Calculated properties

crystal	space group	system	method	magnetic moment of Ag [μB]
Ni	Fm-3m	solute Ag on the (111) surface, unreconstructed, with the A step (close-packed, with a square microfacet), on the vicinal (557) surface with terraces 12.0 Å wide, one Ag per 7.3 Å of step, with Ag attached to the step as an adatom	RPBE on rescaled PBEsol geometries	0.0